Computed values

| Crystal | Case | Functional | Remark | Ir 4f7/2 core-electron binding energy (CEBE) from EF on a scale anchored to one measured line [eV] | ΔBE(Ir 4f7/2) vs. the substrate peak [eV] |
|---|---|---|---|---|---|
| clean (111) surface of iridium | surface Ir atom (bonded to 9 Ir, and to Cl of the adsorbate; level with the adsorbate-free surface's top heavy atom; one of 3 alike) beside reacted HCl (split into Cl (on Ir) and H (on Ir)), adsorbed at an areal density of 0.98/nm² | PBEsol ΔSCF on r²SCAN+rVV10 geometries | other products may be lower | 60.47 | -0.34 |